Within DFT (r2SCAN), cubic AgCrZr<sub>2</sub> in Fm-3m, no. 225 is found to have a net spin moment of 0.57 μ_B/atom.
Ni2MoO6 in P1 was studied in r²SCAN+U (remark: the magnetic order is undecided), where its net spin moment equals 0.04 μ_B/atom.
triclinic Ti<sub>3</sub>SiO<sub>6</sub> in P1, no. 1 was studied in r²SCAN+U, where its net spin moment equals 0.03 μ_B/atom.
Within r²SCAN+rVV10, cubic PtScAs in F-43m, no. 216 is found to have a net spin moment of 0.00 μ_B/atom.
GaSnTaS5 in P21/c was studied in r²SCAN+rVV10, where its net spin moment equals 0.00 μ_B/atom.
hexagonal Hg<sub>3</sub>BiTeS<sub>3</sub>Br in P6<sub>3</sub>mc, no. 186 was studied in r²SCAN+rVV10, where its net spin moment equals 0.00 μ_B/atom.
Within DFT (r2SCAN), Cu3MoO6 in Ia-3 is found to have a net spin moment of 0.00 μ_B/atom.
monoclinic Be<sub>5</sub>CaP<sub>4</sub> in P2<sub>1</sub>/c, no. 14 was studied in DFT (r2SCAN), where its net spin moment equals 0.00 μ_B/atom.
trigonal AlNiBaSi<sub>2</sub> in P3m1, no. 156 was studied in DFT (r2SCAN), where its net spin moment equals 0.00 μ_B/atom.
Within r²SCAN+rVV10, orthorhombic Ni<sub>4</sub>Ti<sub>2</sub>P<sub>3</sub> in Amm2, no. 38 is found to have a net spin moment of 0.00 μ_B/atom.
Within r²SCAN+rVV10, ZrWMoO7 in P-1 is found to have a net spin moment of 0.00 μ_B/atom.
Within DFT (r2SCAN), tetragonal Ag<sub>2</sub>CoFe in P4mm, no. 99 (remark: the magnetic order is undecided) is found to have a net spin moment of 0.00 μ_B/atom.
Within DFT (r2SCAN), rhombohedral GaPtSi in R-3m, no. 166 is found to have a net spin moment of 0.00 μ_B/atom.
perovskite InBiO<sub>3</sub> in Pna2<sub>1</sub>, no. 33 was studied in r²SCANh, where its net spin moment equals 0.00 μ_B/atom.
triclinic NbRuGaO<sub>6</sub> in P-1, no. 2 was studied in DFT (r2SCAN), where its net spin moment equals 0.00 μ_B/atom.
Within DFT (r2SCAN), cubic GaZn<sub>3</sub>Mn<sub>4</sub> in Im-3m, no. 229 is found to have a net spin moment of 1.86 μ_B/atom.
Li7CrN4 in P-43m was studied in DFT (r2SCAN), where its net spin moment equals 0.08 μ_B/atom.
Within DFT (r2SCAN), orthorhombic Sc<sub>2</sub>Ca<sub>2</sub>O<sub>5</sub> in Pnnm, no. 58 is found to have a net spin moment of 0.00 μ_B/atom.
Within r²SCAN+U, tetragonal IrMnO<sub>4</sub> in I4<sub>1</sub>md, no. 109 (remark: the magnetic order is undecided) is found to have a net spin moment of 0.34 μ_B/atom.
Within DFT (r2SCAN), trigonal Cr<sub>3</sub>AlTe<sub>6</sub> in P-31m, no. 162 is found to have a net spin moment of 0.91 μ_B/atom.
Within DFT (r2SCAN), tetragonal RhFe<sub>2</sub>Ta in P4/mmm, no. 123 (remark: the magnetic order is undecided) is found to have a net spin moment of 1.25 μ_B/atom.
monoclinic AlCdGeAs<sub>3</sub> in Cc, no. 9 was studied in r²SCAN+rVV10, where its net spin moment equals 0.00 μ_B/atom.
Within r²SCAN+rVV10, triclinic SbCN<sub>2</sub>S<sub>2</sub>F<sub>6</sub> in P-1, no. 2 is found to have a net spin moment of 0.00 μ_B/atom.
tetragonal AlRh<sub>4</sub>FeSc<sub>2</sub>B<sub>2</sub> in P4/mmm, no. 123 was studied in DFT (r2SCAN), where its net spin moment equals 0.23 μ_B/atom.
Within r²SCAN+U, orthorhombic Al<sub>3</sub>NiO<sub>5</sub> in Pmmm, no. 47 is found to have a net spin moment of 0.00 μ_B/atom.
Within r²SCAN+rVV10, triclinic Bi<sub>2</sub>PN in P1, no. 1 is found to have a net spin moment of 0.00 μ_B/atom.
BiCuVO6 in P1 was studied in r²SCAN+rVV10, where its net spin moment equals 0.00 μ_B/atom.
Within r²SCAN-L, monoclinic V<sub>2</sub>Ti<sub>5</sub>N<sub>8</sub> in C2/m, no. 12 is found to have a net spin moment of 0.00 μ_B/atom.
Within r²SCAN+rVV10, Ir2WO7 in P-1 (remark: the magnetic order is undecided) is found to have a net spin moment of 0.09 μ_B/atom.
Co2BPSe6 in P21/m was studied in r²SCAN+rVV10, where its net spin moment equals 0.00 μ_B/atom.
orthorhombic Sn<sub>2</sub>ZnV<sub>2</sub> in Pbcm, no. 57 was studied in DFT (r2SCAN), where its net spin moment equals 0.00 μ_B/atom.
monoclinic TiGaSc<sub>2</sub>O<sub>5</sub> in Pm, no. 6 was studied in r²SCAN+U, where its net spin moment equals 0.00 μ_B/atom.